First-principles data

Crystal	Space group	Theory	Density ρ [g/cm³]	Energy relative to the most stable decomposition products [meV per atom]	Cohesive energy [eV per atom]	Electronic DOS g(EF) [per eV per atom]
ThOs₃B₂	P6/mmm	r2SCAN meta-GGA	16.57	77	7.52	0.68